rhombohedral Cu5Mg (space group No. 155)
functional: DFT-r2SCAN
interband ε2 (0.5 eV): 67
interband ε2 (0.75 eV): 22
interband ε2 (1 eV): 14
interband ε2 (1.25 eV): 18
interband ε2 (1.5 eV): 16
interband ε2 (2 eV): 8.4

rhombohedral Al8LaBa3 (space group No. 160)
functional: DFT-r2SCAN
interband ε2 (0.5 eV): 73
interband ε2 (0.75 eV): 58
interband ε2 (1 eV): 36
interband ε2 (1.25 eV): 33
interband ε2 (1.5 eV): 32
interband ε2 (2 eV): 18

orthorhombic GaCu2Mg2 (space group No. 71)
functional: DFT-r2SCAN
interband ε2 (3 eV): 15
interband ε2 (5 eV): 3.8

hexagonal Pt2SbTe2 (space group No. 194)
functional: r2SCAN+rVV10
interband ε2 (3 eV): 14
interband ε2 (5 eV): 6.8

orthorhombic NiSc3C4 (space group No. 71)
functional: DFT-r2SCAN
interband ε2 (3 eV): 9.3
interband ε2 (5 eV): 6.9

monoclinic OsAcSi2 (space group No. 11)
functional: DFT-r2SCAN
interband ε2 (0.5 eV): 27
interband ε2 (0.75 eV): 24
interband ε2 (1 eV): 19
interband ε2 (1.25 eV): 16
interband ε2 (1.5 eV): 17
interband ε2 (2 eV): 15

orthorhombic GaMnFe2 (space group No. 71)
functional: DFT-r2SCAN
interband ε2 (0.5 eV): 56
interband ε2 (0.75 eV): 42
interband ε2 (1 eV): 23
interband ε2 (1.25 eV): 22
interband ε2 (1.5 eV): 18
interband ε2 (2 eV): 14

Ca5Mg2Zn2Ga (space group P4/mbm)
functional: DFT-r2SCAN
interband ε2 (0.5 eV): 77
interband ε2 (0.75 eV): 41
interband ε2 (1 eV): 29
interband ε2 (1.25 eV): 20
interband ε2 (1.5 eV): 13
interband ε2 (2 eV): 8.8

orthorhombic PtY4Te3 (space group No. 65)
functional: r2SCAN+rVV10
interband ε2 (0.5 eV): 40
interband ε2 (0.75 eV): 22
interband ε2 (1 eV): 11
interband ε2 (1.25 eV): 6.2
interband ε2 (1.5 eV): 4.9
interband ε2 (2 eV): 5.4

cubic CuIrRhSi (space group No. 216)
functional: DFT-r2SCAN
interband ε2 (3 eV): 10
interband ε2 (5 eV): 6.6

cubic Co4TaMg (space group No. 216)
functional: DFT-r2SCAN
interband ε2 (3 eV): 23
interband ε2 (5 eV): 9.1

rhombohedral Ir2RhSc4 (space group No. 166)
functional: DFT-r2SCAN
interband ε2 (3 eV): 10
interband ε2 (5 eV): 12

AuSc3N2 (space group P63/mmc)
functional: DFT-r2SCAN
interband ε2 (0.5 eV): 36
interband ε2 (0.75 eV): 28
interband ε2 (1 eV): 25
interband ε2 (1.25 eV): 20
interband ε2 (1.5 eV): 16
interband ε2 (2 eV): 9.5

tetragonal Bi2Ca (space group No. 141)
functional: r2SCAN+rVV10
interband ε2 (0.5 eV): 56
interband ε2 (0.75 eV): 39
interband ε2 (1 eV): 35
interband ε2 (1.25 eV): 28
interband ε2 (1.5 eV): 24
interband ε2 (2 eV): 20

orthorhombic AuAg3La4 (space group No. 25)
functional: DFT-r2SCAN
interband ε2 (3 eV): 7.4
interband ε2 (5 eV): 4.6

Ca5Si4 (space group C2/m)
functional: DFT-r2SCAN
interband ε2 (0.5 eV): 12
interband ε2 (0.75 eV): 11
interband ε2 (1 eV): 7.7
interband ε2 (1.25 eV): 6.7
interband ε2 (1.5 eV): 9.5
interband ε2 (2 eV): 12

cubic HgEu3O (space group No. 221)
functional: r2SCAN+rVV10
interband ε2 (3 eV): 5.3
interband ε2 (5 eV): 6.2

orthorhombic ZnPtMg (space group No. 38)
functional: DFT-r2SCAN
interband ε2 (3 eV): 9.6
interband ε2 (5 eV): 7.1

rhombohedral Ti2AsSe2 (space group No. 166)
functional: r2SCAN+rVV10
interband ε2 (0.5 eV): 27
interband ε2 (0.75 eV): 26
interband ε2 (1 eV): 20
interband ε2 (1.25 eV): 12
interband ε2 (1.5 eV): 12
interband ε2 (2 eV): 9.1

orthorhombic Ga2PtSrGe (space group No. 44)
functional: DFT-r2SCAN
interband ε2 (0.5 eV): 28
interband ε2 (0.75 eV): 24
interband ε2 (1 eV): 23
interband ε2 (1.25 eV): 21
interband ε2 (1.5 eV): 17
interband ε2 (2 eV): 22

trigonal ZnPtTi (space group No. 164)
functional: DFT-r2SCAN
interband ε2 (3 eV): 9.4
interband ε2 (5 eV): 12

hexagonal Co3YGe2 (space group No. 191)
functional: DFT-r2SCAN
interband ε2 (0.5 eV): 51
interband ε2 (0.75 eV): 43
interband ε2 (1 eV): 31
interband ε2 (1.25 eV): 18
interband ε2 (1.5 eV): 18
interband ε2 (2 eV): 14

monoclinic Ag2RuLa4 (space group No. 12)
functional: DFT-r2SCAN
interband ε2 (3 eV): 11
interband ε2 (5 eV): 5.3

V2RuGe (space group P21/m)
functional: DFT-r2SCAN
interband ε2 (0.5 eV): 58
interband ε2 (0.75 eV): 35
interband ε2 (1 eV): 37
interband ε2 (1.25 eV): 34
interband ε2 (1.5 eV): 34
interband ε2 (2 eV): 32

tetragonal BiMgLa2 (space group No. 123)
functional: r2SCAN+rVV10
interband ε2 (0.5 eV): 11
interband ε2 (0.75 eV): 14
interband ε2 (1 eV): 24
interband ε2 (1.25 eV): 28
interband ε2 (1.5 eV): 24
interband ε2 (2 eV): 24

Pd3S8 (space group R-3)
functional: DFT-r2SCAN
interband ε2 (3 eV): 5.3
interband ε2 (5 eV): 2.7

tetragonal AlGaNi6 (space group No. 123)
functional: DFT-r2SCAN
interband ε2 (3 eV): 9.4
interband ε2 (5 eV): 7.5

tetragonal Al3Ru4Ti (space group No. 139)
functional: DFT-r2SCAN
interband ε2 (3 eV): 18
interband ε2 (5 eV): 8.5

orthorhombic HfPS (space group No. 71)
functional: DFT-r2SCAN
interband ε2 (3 eV): 14
interband ε2 (5 eV): 13

LaVON (space group P4/nmm)
functional: DFT-r2SCAN
interband ε2 (3 eV): 3.3
interband ε2 (5 eV): 3.8

monoclinic Cu8Cs3Se6 (space group No. 12)
functional: DFT-r2SCAN
interband ε2 (0.5 eV): 2.6
interband ε2 (0.75 eV): 1.4
interband ε2 (1 eV): 0.99
interband ε2 (1.25 eV): 0.63
interband ε2 (1.5 eV): 1.4
interband ε2 (2 eV): 2.6

trigonal Ga2Zn2MgSr (space group No. 164)
functional: DFT-r2SCAN
interband ε2 (3 eV): 13
interband ε2 (5 eV): 5.5